formula	symmetry	case	theory	remark	formation energy [eV]
ordered AlP0.8Sb0.2	I-4	neutral P interstitial (P_i), 40-site supercell, all Δμ = 0 relative to the elemental phases	hybrid DFT (HSE06)	-	3.12
PtCoFe2B2	Fmm2	neutral Co-on-Pt antisite (CoPt), 36-site supercell, all Δμ = 0 relative to the elemental phases	hybrid DFT (HSE06)	doubtful: it includes the strain energy of another functional's geometry	-0.31
Zn2AgBa	R3m	neutral Zn-on-Ag antisite (ZnAg), 32-site supercell, all Δμ = 0 relative to the elemental phases	r2SCAN+SOC	doubtful: it includes the strain energy of another functional's geometry	-0.05
Mo3Nb2N5	P-6m2	neutral Mo vacancy (VMo) (site 2 of 2), 40-site supercell, all Δμ = 0 relative to the elemental phases	SG4	doubtful: it includes the strain energy of another functional's geometry	1.39
Ga2ScLa	Fm-3m	neutral Sc-on-La antisite (ScLa), 32-site supercell, all Δμ = 0 relative to the elemental phases	DFT (r2SCAN)	-	0.18
galena (lead sulfide)	Fm-3m	neutral Cu in an interstitial position (Cu_i), in the lead-rich limit, using a cell of 32 atoms	MACE-MPA-0 (machine-learned potential)	-	0.85
BiAgBa	P-6m2	neutral Kr in an interstitial position (Kr_i), 24-site supercell, all Δμ = 0 relative to the elemental phases	r2SCAN+SOC	doubtful: it includes the strain energy of another functional's geometry	2.31
YOs2Si2	I4/mmm	neutral Si vacancy, 25-atom cell, from the pure elements	MACE-MPA-0 (machine-learned potential)	-	3.91
In2Ga3Al2Sb7	Imm2	neutral Al-on-Sb antisite (site 5 of 7), 28-atom cell, from the pure elements	DFT (PBEsol)	doubtful	1.51
InIr4Sr2Sb3	P-4m2	neutral Ir vacancy (VIr) (site 3 of 3), 40-site supercell, all Δμ = 0 relative to the elemental phases	DFT (PBEsol)	-	0.25
Zn3AgRh2	Cmmm	neutral Ag vacancy (VAg), 24-site supercell, all Δμ = 0 relative to the elemental phases	DFT (PBEsol)	-	0.54
EuLiPSe4	Ama2	neutral P vacancy (VP), 28-site supercell, all Δμ = 0 relative to the elemental phases	hybrid DFT (HSE06)	doubtful: it includes the strain energy of another functional's geometry	2.30
ferrous sulfate	Pnma	neutral H in an interstitial position (H_i), 48-site supercell, all Δμ = 0 relative to the elemental phases	DFT (PBEsol)	-	1.04
Ca2N	R-3m	neutral N vacancy, 36-atom cell, N-rich	SOGGA	doubtful: it includes the strain energy of another functional's geometry	2.45
CaRhAl11	P-1	neutral Al interstitial, 26-atom cell, from the pure elements	DFT (PBEsol)	doubtful	2.42
Pt3Ti2S5Se5	P3m1	neutral S vacancy (VS) (site 3 of 5), 45-site supercell, all Δμ = 0 relative to the elemental phases	r2SCAN+D3(BJ)	-	2.19
La2RhAl4Ge2	C2/m	neutral H interstitial, 36-atom cell, from the pure elements	MACE-MPA-0 (machine-learned potential)	-	-0.82
ditantalum silicide	Pnma	neutral Si vacancy (VSi), in the silicon-rich limit, using a cell of 24 atoms	AM05	doubtful: it includes the strain energy of another functional's geometry	3.90
Al6Ga2As5Sb3	Cm	neutral Sb vacancy (VSb) (site 1 of 3), 48-site supercell, all Δμ = 0 relative to the elemental phases	DFT (PBEsol)	doubtful: it relaxed to a cell whose proportions differ from the given one's by over 8%	2.68
Ag3 K1 Rb2 Sb2	R-3m, rhombohedral	neutral K-on-Rb antisite, 32-atom supercell, referenced to the pure elements	PET-OMat-S (machine-learned potential)	-	-0.08
TaTi4N4	I4/m	neutral Ta vacancy (VTa), 36-site supercell, all Δμ = 0 relative to the elemental phases	DFT (PBEsol)	-	2.21
InSc4Y2N7	C2/m	neutral Y-on-Sc antisite (YSc) (site 2 of 2), 42-site supercell, all Δμ = 0 relative to the elemental phases	AM05	doubtful: it includes the strain energy of another functional's geometry	0.36
Mg2Zn5O7	Cm	neutral O vacancy (site 5 of 7), 28-atom cell, from the pure elements	DFT (r2SCAN)	-	4.16
Zr3Ti3Au2	Pmm2	neutral Au vacancy (site 1 of 2), 32-atom cell, from the pure elements	hybrid DFT (HSE06)	doubtful: it includes the strain energy of another functional's geometry	4.43